First-principles data

formula	symmetry	case	theory	remark	μn in the cell [cm²/(V s)]	hole drift mobility in the PV cell [cm²/(V s)]
ZnCdSe2	P-4m2	light: lamp, lifetime: 1, gap: HSE06, bands: semilocal, shift: 0.07	AMSET (on r2SCAN's bands)	with an input set by hand	466.5	33.0